r2SCAN run on tetragonal NbRu2Al in P4/mmm, -1% biaxial strain in the (100) plane finished: lattice constant c = 6.010 angstrom, ρ_calc = 9.278 g/cc, mean nearest-neighbor separation = 2.646 angstrom, smallest first-neighbour distance of aluminum = 2.636 angstrom, d_max from Al to its first coordination shell = 2.636 angstrom, perpendicular strain ε⊥ along the (100) normal = 0.749 %
SevenNet-l3i5 (machine-learned potential) run on Ag4SbBi in F-43m finished: formation enthalpy = 0.09 eV/atom
HSE06 run on Sn2GePb in P-6m2, -1.6% biaxial strain in the (10-10) plane finished: DOS within ~0.2 eV of EF = 0.074 states/eV per atom
BEEF-vdW run on hexagonal Rb2NaBi in P63/mmc finished: calculated band gap = 0.00 eV